DFT results

formula, system, theory, remark, adsorption energy of the reacted state relative to the gas-phase molecule (negative if exothermic) [eV]
ClF3 on bare tetragonal rutile SnO2(110), "coverage 0.78 per nm², reacted: split into FCl (on O) and 2 × F (on Sn), 2 Cl-F bonds opened", HSE06-D3//r²SCAN+rVV10, not checked against measurements; depends on the slab's thickness; other products may be lower, -4.23
Al(NMe2)3 adsorbed on α-quartz SiO2(0001) with 9.7 geminal silanols per nm², "coverage 0.70 per nm², reacted: AlC6H20N3 (with H2 from the surface, on O)", r²SCAN+rVV10, "this method missed its lab check; counts from the monomer, though the vapour can be largely dimers; other products may be lower", -2.54
trimethyl(pyrrolidino)silane adsorbed on bare Co(0001), "coverage 0.68 per nm², reacted: split into SiC6H14N (on Co) and CH3 (on Co), 1 Si-C bond opened", vdW-DF2, the same calculation in r2SCAN+rVV10 missed its lab check; other products may be lower, -0.33
"Br2 adsorbed on Si(100)-(2×1) with one OH and one H per dimer, all OH on the same side of the row", "coverage 0.85 per nm², reacted: split into 2 × Br (on Si), 1 Br-Br bond opened", rev-vdW-DF2//r²SCAN+rVV10, not checked against measurements; other products may be lower, -2.61
"NO(ads) on Si0.5Ge0.5(100)-(2×1)-H, with two H per dimer, one on each atom", "coverage 0.82 per nm², reacted: its N on 1 Ge and 1 Si, inserted into a surface bond, and in the surface 1 Ge-Si bond opened", HSE06-D3//r²SCAN+rVV10, not checked against measurements; one random arrangement of the alloy; other products may be lower, -0.92
hexafluorobutadiene adsorbed on bare Ti(0001), "coverage 0.84 per nm², reacted: split into 5 × F (on Ti) and C4F (on Ti), 5 C-F bonds opened", vdW-DF2, the same calculation in r2SCAN+rVV10 missed its lab check; other products may be lower, -19.51
"atomic F adsorbed on hydroxylated MgO(111), with 13.1 bridging OH per nm²", "coverage 1.09 per nm², reacted: on 3 Mg, HO came loose from the slab, and in the surface 3 Mg-O bonds opened", HSE06-D3//r²SCAN+rVV10, not checked against measurements; other products may be lower, -2.17
"Ta(NMe2)5 adsorbed on bare Ge(100), with buckled dimers (p(2×2))", "coverage 0.78 per nm², reacted: split into TaC8H24N4 (on Ge) and C2H6N (on Ge), 1 Ta-N bond opened", ωB97M-V//r²SCAN+rVV10, the same calculation in r2SCAN+rVV10 missed its lab check; other products may be lower, -2.26
"Ta(NtBu)(NEt2)3 adsorbed on TiN(111), with a full layer of O in the places of the next N, and H on one O in three", "coverage 0.62 per nm², reacted: TaC16H40N4 (with H from the surface, unbound)", r²SCAN+rVV10, not checked against measurements; an idealized termination; other products may be lower, -1.94
hexafluoroacetylacetone (enol) adsorbed on bare α-Al2O3(0001), "coverage 0.73 per nm², reacted: split into C5HO2F6 (on Al) and H (on O), 1 O-H bond opened", r²SCAN+rVV10, not checked against measurements; other products may be lower, -3.04
ZnMe2 adsorbed on bare Cu(111), "coverage 1.14 per nm², reacted: split into ZnCH3 (on Cu) and CH3 (on Cu), 1 Zn-C bond opened", rev-vdW-DF2, the same calculation in r2SCAN+rVV10 missed its lab check, -0.93
thiophene adsorbed on bare Ru(0001), "coverage 0.99 per nm², reacted: its S on 2 Ru, 1 of its C on 3 Ru, 3 of its C on 1 Ru, 1 of its H on 1 Ru, rearranged, and in the adsorbate 1 S-C bond opened", rev-vdW-DF2, the same calculation in r2SCAN+rVV10 missed its lab check; other products may be lower, -3.83
SiH4 on clean W(110), "coverage 0.88 per nm², reacted: split into SiH3 (on W) and H (on W), 1 Si-H bond opened", vdW-DF2, the same calculation in r2SCAN+rVV10 missed its lab check; other products may be lower, -1.74
Hf(MeCp)2Me(OMe) adsorbed on bare Cu2O(111), "coverage 0.81 per nm², reacted: split into HfC13H17O (on O) and CH3 (on Cu), 1 Hf-C bond opened", rev-vdW-DF2//r²SCAN+rVV10, not checked against measurements; other products may be lower, -2.24
"distorted cubic TaN(100), bare, with adsorbed CH3F", "coverage 0.65 per nm², reacted: split into CH3 (on Ta) and F (on Ta), 1 C-F bond opened", RPBE, "the same calculation in r2SCAN+rVV10 missed its lab check; the thin slab distorts; the surface is metastable, as it has a lower form; other products may be lower", -2.85
SiH4 on the bare IrO2(110) surface, "coverage 0.83 per nm², reacted: split into SiH2 (on Ir and O), H (on O) and H (on Ir), 2 Si-H bonds opened", vdW-DF2, the same calculation in r2SCAN+rVV10 missed its lab check; the thin slab distorts; other products may be lower, -3.69
O2 on clean β-Mo2N(001), "coverage 0.69 per nm², reacted: split into 2 × O (on Mo), 1 O-O bond opened", vdW-DF2, "the same calculation in r2SCAN+rVV10 missed its lab check; the surface is metastable, as it has a lower form; other products may be lower", -6.61
SiH2I2 adsorbed on bare Ir(111), "coverage 0.98 per nm², reacted: split into SiH (on Ir), H (on Ir) and 2 × I (on Ir), 1 Si-H and 2 I-Si bonds opened", rev-vdW-DF2, the same calculation in r2SCAN+rVV10 missed its lab check; other products may be lower, -4.63
"SiMe3Cl adsorbed on hydroxylated bixbyite In2O3(111), with 3.4 bridging OH per nm²", "coverage 0.56 per nm², reacted: split into SiC3H9 (on O) and Cl (on In), 1 Si-Cl bond opened", ωB97M-V//r²SCAN+rVV10, not checked against measurements; other products may be lower, -2.01
SiH4 on bare t-W2N(001) (β-Mo2N structure type), "coverage 0.68 per nm², reacted: split into SiH (on W) and 3 × H (on W), 3 Si-H bonds opened", rev-vdW-DF2, "the same calculation in r2SCAN+rVV10 missed its lab check; the surface is metastable, as it has a lower form", -3.53
"acetylacetone (enol) adsorbed on Mo(110), with half a layer of O in threefold hollows (2×1)", "coverage 0.89 per nm², reacted: split into C5H7O2 (on Mo) and H (on Mo), 1 O-H bond opened", vdW-DF2, not checked against measurements; other products may be lower, -1.93
"H2S/CoSi2(111), clean surface, Si-Co-Si trilayer termination", "coverage 0.91 per nm², reacted: split into SH (on Co and Si) and H (on Co), 1 S-H bond opened", RPBE, not checked against measurements; other products may be lower, -1.20
XeF2 adsorbed on β-Si3N4(0001) with 6.0 F and 6.0 NH per nm², "coverage 0.67 per nm², reacted: split into Xe (unbound) and 2 × F (on Si), 2 Xe-F bonds opened", ωB97M-V//r²SCAN+rVV10, not checked against measurements; other products may be lower, -0.52
clean monoclinic ZrO2(-111) substrate after SiH2I2 adsorption, "coverage 0.75 per nm², reacted: split into SiH2I (on O and Zr) and I (on Zr), 1 I-Si bond opened", RPBE-D3//r²SCAN+rVV10, not checked against measurements; other products may be lower, -2.28
F2 on 4H-polytype SiC(0001) whose top Si atoms each carry one OH, "coverage 1.02 per nm², reacted: split into F (on Si) and HF (with H from the surface, unbound), 1 F-F bond opened", HSE06-D3//r²SCAN+rVV10, not checked against measurements; an idealized termination; other products may be lower, -4.04
ZnCl2 on clean β-Ga2O3(010), "coverage 0.73 per nm², reacted: split into ZnCl (on Ga and O) and Cl (on Ga), 1 Zn-Cl bond opened", rev-vdW-DF2//r²SCAN+rVV10, "not checked against measurements; the surface is metastable, as it has a lower form; other products may be lower", -2.77
Cl2 on the bare RuAl(110) surface, "coverage 1.00 per nm², reacted: split into 2 × Cl (on Al and Ru), 1 Cl-Cl bond opened", rev-vdW-DF2, the same calculation in r2SCAN+rVV10 missed its lab check, -4.66
F2 on hydroxylated anatase TiO2(001) with 4.7 terminal OH per nm², "coverage 0.78 per nm², reacted: split into 2 × F (on Ti), 1 F-F bond opened", HSE06-D3//r²SCAN+rVV10, not checked against measurements; the real surface's reconstruction is left out; other products may be lower, -1.94
"ClF3 adsorbed on fluorinated monoclinic HfO2(001), with 7.6 bridging F per nm²", "coverage 0.95 per nm², reacted: split into F2Cl (on O) and F (on Hf), 1 Cl-F bond opened", r²SCAN+rVV10, "not checked against measurements; one of several forms of this termination; the surface is metastable, as it has a lower form; other products may be lower", -1.83